First-principles data

Ge2La3Ni3 (Cmcm, no. 63), (001) surface, 7.9 Å film
functional: optB88-vdW
remark: doubtful: it includes the strain energy of another functional's geometry
γ_surf: 1.4 J/m²

Fe5Si (Cmmm), (010) surface, 17.7 Å film
functional: HSE
remark: doubtful: it includes the strain energy of another functional's geometry
γ_surf: 2.6 J/m²

CaGeZn (P-62m, no. 189), (10-10) surface, 17.9 Å film
functional: LDA
remark: doubtful: it includes the strain energy of another functional's geometry
γ_surf: 1.2 J/m²

BaInPdSn2 (I4mm, no. 107), (100) surface, 7.3 Å film
functional: HSE
remark: doubtful: it includes the strain energy of another functional's geometry
γ_surf: 0.7 J/m²

Co3Ga2V (P4/mmm, no. 123), (110) surface, 7.6 Å film
functional: AM05
remark: doubtful: it includes the strain energy of another functional's geometry
γ_surf: 2.3 J/m²

SbZn2Zr (I-4m2, no. 119), (100) surface, 6.0 Å film
functional: r²SCAN
γ_surf: 1.2 J/m²

PtRh2V (Ama2, no. 40), (100) surface, 6.5 Å film
functional: HISS
remark: doubtful: it includes the strain energy of another functional's geometry
γ_surf: 2.4 J/m²

Co3Ni (I4/mmm, no. 139), (100) surface, 3.5 Å film
functional: r²SCAN
γ_surf: 2.5 J/m²

BiCuS2 (R-3m, no. 166), (11-20) surface, 10.4 Å film
functional: r²SCAN
γ_surf: 0.4 J/m²

AgTi2 (I4/mmm, no. 139), (101) surface, 5.6 Å film
functional: HISS
remark: doubtful: it includes the strain energy of another functional's geometry
γ_surf: 2.1 J/m²

Pb4SSeTe2 (Cm, no. 8), (010) surface, 11.0 Å film
functional: PET-OMAD-S (machine-learned potential)
γ_surf: 0.4 J/m²

AgInSe3Zn (Cm, no. 8), (010) surface, 8.3 Å film
functional: r²SCAN
γ_surf: 0.3 J/m²